{"compound": "gaseous Ni(CO)2(NCMe)", "system": "name: (acetonitrile)dicarbonylnickel", "method": "ωB97X-D3(BJ)", "shortest center-to-ligand Ni-C distance [Å]": 1.772, "longest Ni–C distance from the central atom to a ligand [Å]": 1.825, "Ni-N internuclear distance [Å]": 1.965, "θ_C-Ni-C [deg]": 113, "minimum bond angle θ(C–Ni–N) [deg]": 105, "widest C–Ni–N angle [deg]": 141}